compound  space group  system  functional  remark  formation energy [eV]
Re4Al11  P-1, #2  neutral aluminum vacancy (V(Al)) (site 4 of 6), in the rhenium-rich limit, using a cell of 30 atoms  TM  doubtful: it includes the strain energy of another functional's geometry  2.44
Hg2Sb2O7  Fd-3m, #227  neutral oxygen vacancy (V(O)) (4-fold site), pure-element reservoirs, 44-atom supercell  hybrid DFT (HSE06)  -  1.82
ordered In0.25Al0.75P0.25As0.75  P3m1, #156  neutral antisite aluminum on the indium sublattice (Al(In)), pure-element reservoirs, 32-atom supercell  DFT (LDA)  doubtful: it includes the strain energy of another functional's geometry  -0.69
TaNb3Mo4  Pmmm  neutral Nb vacancy (site 1 of 2), 32-atom cell, from the pure elements  r2SCAN+SOC  doubtful: it includes the strain energy of another functional's geometry  4.79
Ag6Cu  R-3, #148  neutral nitrogen interstitial (N(i)), in the copper-rich limit, using a cell of 28 atoms  DFT (PBEsol)  -  2.67
Ti3Ta3Ge4  C2  neutral Ti vacancy (site 1 of 2), 30-atom cell, from the pure elements  DFT (r2SCAN)  -  3.18
orthorhombic Cd2SnO4  -  neutral interstitial tin (Sn(i)), pure-element reservoirs, 28-atom supercell  DFT (r2SCAN)  doubtful  6.02
SrMgCu2Si2  P-3m1, #164  neutral antisite copper on the silicon sublattice (Cu(Si)), pure-element reservoirs, 24-atom supercell  DFT (PBEsol)  -  0.79
Mg2Y3Au3Zn  Cm  neutral Au-on-Mg antisite, 27-atom cell, from the pure elements  DFT (PBEsol)  doubtful: it relaxed to a cell whose proportions differ from the given one's by over 8%  -0.45
V2Ir3Zn  P4/mmm, #123  neutral vanadium vacancy (Vac(V)), pure-element reservoirs, 24-atom supercell  r2SCAN+SOC  doubtful: it includes the strain energy of another functional's geometry  2.40
Ti4AlSiC2  P-6m2, #187  neutral interstitial carbon (C(i)), pure-element reservoirs, 32-atom supercell  DFT (PBEsol)  -  1.16
Pb2CdSnTe4  R3m  neutral Pb-on-Te antisite (next to 3 Pb and 3 Sn), 32-atom cell, from the pure elements  DFT (r2SCAN)  -  1.80
InPb2I5  Fmmm, #69  neutral iodine vacancy (V(I)) (14-fold site), pure-element reservoirs, 32-atom supercell  SevenNet-0 (machine-learned potential)  -  0.46
SrRhCoO6  P312, #149  neutral interstitial cobalt (Co(i)), pure-element reservoirs, 27-atom supercell  DFT (r2SCAN)  -  -4.13
PdAu3Cu3Sn5  Cm, #8  neutral copper vacancy (V(Cu)) (next to 1 Au, 1 Cu, 1 Pd and 5 Sn), pure-element reservoirs, 36-atom supercell  DFT (r2SCAN)  -  0.36
ordered Zr0.5Ti0.5SiSe  P4mm, #99  neutral zirconium vacancy (V(Zr)), pure-element reservoirs, 48-atom supercell  DFT (LDA)  doubtful: it includes the strain energy of another functional's geometry  5.07
Mn3Fe3Pt2Ni4  P2/m, #10  neutral antisite platinum on the manganese sublattice (Pt(Mn)) (next to 4 Mn, 6 Ni and 2 Pt), pure-element reservoirs, 36-atom supercell  SevenNet-l3i5 (machine-learned potential)  doubtful: it relaxed to a cell whose proportions differ from the given one's by over 8%  -0.84
CsLa2CuSe4  Cmcm, #63  neutral interstitial lanthanum (La(i)), pure-element reservoirs, 32-atom supercell  r2SCAN+D3(BJ)-ATM  doubtful: it includes the strain energy of another functional's geometry  1.58
Au8CuIn2  Immm  neutral In-on-Au antisite (12-fold site), 33-atom cell, from the pure elements  DFT (r2SCAN)  -  -0.18
ScAgP2O7  C2, #5  neutral copper interstitial (Cu(i)), pure-element reservoirs, 33-atom supercell  DFT (r2SCAN)  doubtful: it includes the strain energy of another functional's geometry  4.12
Ta2TiPt2Se10  P1, #1  neutral interstitial selenium (Se(i)), pure-element reservoirs, 30-atom supercell  r2SCAN+rVV10  doubtful: it includes the strain energy of another functional's geometry  1.89
Pb4CdSTe4  P-1, #2  neutral lead vacancy (V(Pb)) (next to 3 S and 3 Te), pure-element reservoirs, 30-atom supercell  r2SCAN+SOC  doubtful: it includes the strain energy of another functional's geometry  1.61
Mg2Sn3ZnO6  Pm  neutral Mg vacancy (site 2 of 2), 24-atom cell, from the pure elements  rev-vdW-DF2  -  5.56
SrCoZnP  P4/nmm, #129  neutral antisite zinc on the cobalt sublattice (Zn(Co)), pure-element reservoirs, 32-atom supercell  DFT (r2SCAN)  -  1.27
TaW4MoN6  P-6m2, #187  neutral carbon interstitial (C(i)), pure-element reservoirs, 48-atom supercell  DFT (PBEsol)  -  2.60
ScZn2Ge  P4/mmm, #123  neutral germanium vacancy (V(Ge)), pure-element reservoirs, 32-atom supercell  DFT (PBEsol)  doubtful  2.06
MgZn2SeTe2  P3m1, #156  neutral hydrogen interstitial (H(i)), pure-element reservoirs, 24-atom supercell  hybrid DFT (HSE06)  doubtful: it includes the strain energy of another functional's geometry  2.06
CaRhN  P42/mmc  neutral Rh vacancy, 24-atom cell, from the pure elements  hybrid DFT (HSE06)  doubtful: it includes the strain energy of another functional's geometry  2.25
ordered In0.25Ga0.25Al0.5Sb  P-42m, #111  neutral interstitial antimony (Sb(i)), pure-element reservoirs, 32-atom supercell  BEEF-vdW  doubtful: it includes the strain energy of another functional's geometry  1.15
MgCd5S6  P3m1, #156  neutral cadmium vacancy (V(Cd)) (site 3 of 5), pure-element reservoirs, 48-atom supercell  r2SCAN+D4  -  4.64
Mg2CdZnSe4  Cm  neutral Cd interstitial, 32-atom cell, from the pure elements  DFT (LDA)  doubtful: it includes the strain energy of another functional's geometry  1.76
Mg9In2Al  P4/mmm, #123  neutral nitrogen interstitial (N(i)), pure-element reservoirs, 48-atom supercell  hybrid DFT (HSE06)  doubtful: it includes the strain energy of another functional's geometry  -0.47